Calculated properties

Q: What does r²SCAN give for CaLaPt (P4/mmm)?
A: The crystallographic density Dx is 6.22 g/cm3, the E_hull (compound itself excluded from the hull) is 8 meV/atom, the cohesive energy Ec is 4.78 eV per atom and the N(EF) is 0.69 per eV per atom.